DFT results

According to rev-vdW-DF2, the transition state for diffusion of F into the Pd(111) surface (1.7 F atoms/nm², between its most stable site on the surface and that 2.15 to 4.3 Å deep) (remark: the saddle leads to a state with a displaced host atom) has a largest displacement of a host atom of 4.07 Å and a strain energy of the host lattice of 4.02 eV. According to rev-vdW-DF2, interstitial N in the subsurface of Ni/Si-terminated NiSi(010) (axis order b < a < c, 1.7 nm⁻² of N, most stable site (depth 2.15–4.3 Å)) (remark: run without spin, though it may be magnetic) has a largest displacement of a host atom of 0.54 Å and a strain energy of the host lattice of 1.11 eV. At the rev-vdW-DF2 level, subsurface interstitial H under the stepped Ru(10-15) surface (the most weakly bound atom of an adsorbed layer of 9.9 H atoms/nm² (10 per cell), with the others left on the surface, most stable site 2.15 to 4.3 Å deep) shows a largest displacement of a host atom (in the cell, from all its H atoms together) of 0.12 Å and a strain energy of the host lattice (in the cell, from all its H atoms together) of 0.32 eV. According to rev-vdW-DF2, the transition state for diffusion of Cl into the Ni-terminated δ-Ni2Si(100) surface (axes b < a < c, 1.9 Cl atoms/nm², between its most stable site on the surface and that 2.15 to 4.3 Å deep) (remark: a whole plane shifted sideways, so it may depend on the slab's size; the saddle leads to a state with a displaced host atom) has a largest displacement of a host atom of 1.03 Å and a strain energy of the host lattice of 4.58 eV. According to rev-vdW-DF2, subsurface N_i in NbSi2(10-12) (Si termination) (least strongly bound atom of the N adlayer (9.8 nm⁻², 10 per cell), lowest-energy site at a depth of 2.15 to 4.3 Å, other adatoms remaining on the surface) (remark: the layer reconstructs the surface, and other reconstructions may be lower) has a largest displacement of a host atom (in the cell, from all its N atoms together) of 1.14 Å and a strain energy of the host lattice (in the cell, from all its N atoms together) of 6.55 eV. At the rev-vdW-DF2 level, subsurface C_i in ScSi(010) (Sc termination) (c < a < b axes, C loading 1.7 atoms/nm², preferred subsurface site, depth 0–2.15 Å) (remark: a host atom moved far off its site) shows a largest displacement of a host atom of 1.46 Å and a strain energy of the host lattice of 1.54 eV.